formula & space group & case & method & ionization energy [eV] \\
\hline
Cd$_3$SnSe$_4$(100) slab & I$\bar{4}$2m, No. 121 & 15.6 Å thick film & r2SCAN meta-GGA & 5.20 \\
SrCuInSe$_3$(001) slab & P2$_1$/m, No. 11 & 17.0 Å thick film & HSE12 & 5.74 \\